First-principles data

LiAg2NbSe3S [Cm]; DFT (PBEsol) (remark: doubtful); hole mass (harmonic mean over directions) 0.722 m_e
SrPdF6 [Fm-3m]; DFT (PBEsol) (remark: doubtful); hole mass (harmonic mean over directions) 5.507 m_e
In2AlGa2P4As [Cm]; DFT-LDA; hole mass (harmonic mean over directions) 0.325 m_e
CsRbSr2P2 [P4mm]; LAK; hole mass (harmonic mean over directions) 0.863 m_e
ordered Ga0.625Al0.375Sb [P3m1]; DFT (PBEsol) (remark: doubtful: the gap is so narrow that the bands may be inverted); hole mass (harmonic mean over directions) 0.070 m_e
Mg6TeS5 [Cm]; HSE06+D3(BJ) (remark: doubtful); hole mass (harmonic mean over directions) 0.637 m_e
CsK2LaI6 [R3]; r2SCAN meta-GGA (remark: doubtful); hole mass (harmonic mean over directions) 5.120 m_e
MgCd2ZnS4 [Pm]; OFR2; hole mass (harmonic mean over directions) 0.505 m_e
KTlI2 [R3m]; r2SCAN+SOC; hole mass (harmonic mean over directions) 1.472 m_e
In2GaSe3 [C2/m]; rVV10; hole mass (harmonic mean over directions) 0.253 m_e; shear modulus (Hill average) 14.84 GPa; Young's modulus (Hill average) 37.66 GPa; highest zone-centre vibration of the computed cell 244.5 cm⁻¹; energy of mixing from GaSe and InSe in the C2/m structure 5.475 meV/atom; Poisson's ratio (Hill average) 0.269
Ba3Mg2CdO6 [C2]; r2SCAN meta-GGA (remark: doubtful); hole mass (harmonic mean over directions) 5.553 m_e
silver bismuth tungstate (AgBiW2O8) [P-1]; r2SCAN meta-GGA; hole mass (harmonic mean over directions) 1.827 m_e; shear modulus (Hill average) 40.90 GPa; Young's modulus (Hill average) 106.7 GPa; Poisson's ratio (Hill average) 0.304; longitudinal speed of sound in a polycrystal 4.190 km/s
TlPbTeBr [R3m]; MGGAC; hole mass (harmonic mean over directions) 0.363 m_e
CaSn2Te3 [Immm]; HLE17; hole mass (harmonic mean over directions) 0.180 m_e
Hg3Zn2STe4 [Cm]; r2SCAN meta-GGA (remark: doubtful: the gap is so narrow that the bands may be inverted); hole mass (harmonic mean over directions) 0.070 m_e
antimony tritelluride (Sb2Te3) [P2_1/m]; r2SCAN+rVV10 (remark: doubtful: the gap is so narrow that the bands may be inverted); hole mass (harmonic mean over directions) 0.207 m_e [experiment: Sb2Te3 (R-3m): hole mass = 0.34 m_e (300 K)]